cubic Cr$_2$CoGa in Fm$\bar{3}$m, no. 225 | SevenNet-l3i5 (machine-learned potential) | average volume per atom: 12.4 Å³ per atom
TaNbCN in Pm, +2% biaxial strain in the (001) plane, other dimensions held | PW91 | electronic DOS in a window of about ±0.2 eV centered on the Fermi energy: 0.589 states/eV per atom | strain energy per atom: 21.12 meV/atom | ⟨σ$_∥$⟩ (tension positive): 14.30 GPa
cubic Ti$_4$Ge$_3$C in P$\bar{4}$3m, no. 215 | PET-MAD-S 1.6 (machine-learned potential) | minimum optical phonon frequency ω$_{min}$ at the Γ point (imaginary modes negative): -73.11 cm-1
hexagonal In$_2$GaAlO$_6$ in P$\bar{6}$m2, no. 187 | mBJ | computed band-gap energy: 3.90 eV